DFT (r2SCAN) predicts that MAX-phase Mo2GaC has a calculated density of 8.58 g cm⁻³, a formation energy with respect to competing phases of 46 meV atom⁻¹, an atomization energy per atom of 5.55 eV atom⁻¹ and an electronic DOS g(E_F) of 0.54 per eV per atom. In experiments on it, the density is 8.79 g/cm³ (theoretical density from lattice parameters). r2SCAN+U predicts that SrAg2MnV2O8 (space group C2/c) has a calculated density of 5.18 g cm⁻³ and a formation energy with respect to competing phases of 23 meV atom⁻¹. r2SCAN+rVV10 gives CaCd2P2 (space group P-3m1) a calculated density of 4.91 g cm⁻³, a formation energy with respect to competing phases of -111 meV atom⁻¹ and an atomization energy per atom of 3.11 eV atom⁻¹. In experiments on it, the density is 4.87 g/cm³ (CaAl2Si2 type, X-ray density, X-ray diffraction). DFT (r2SCAN) gives Ag3Hf2F14 (space group P-1) a calculated density of 5.60 g cm⁻³, a formation energy with respect to competing phases of 25 meV atom⁻¹ and an atomization energy per atom of 4.52 eV atom⁻¹. r2SCAN+U gives Li4Fe3GaO8 (space group No. 115) a calculated density of 4.59 g cm⁻³ and a formation energy with respect to competing phases of 17 meV atom⁻¹. r2SCAN+rVV10 predicts that Mg2Ga2Te5 (space group No. 164) has a calculated density of 5.14 g cm⁻³, a formation energy with respect to competing phases of 26 meV atom⁻¹ and an atomization energy per atom of 3.12 eV atom⁻¹. r2SCAN+rVV10 predicts that SnTe5 (space group No. 10) has a calculated density of 6.51 g cm⁻³, a formation energy with respect to competing phases of 42 meV atom⁻¹, an atomization energy per atom of 2.72 eV atom⁻¹ and an electronic DOS g(E_F) of 0.40 per eV per atom. DFT (r2SCAN) gives Mg4Te3S (space group Pmm2) a calculated density of 3.47 g cm⁻³, a formation energy with respect to competing phases of 39 meV atom⁻¹ and an atomization energy per atom of 3.25 eV atom⁻¹.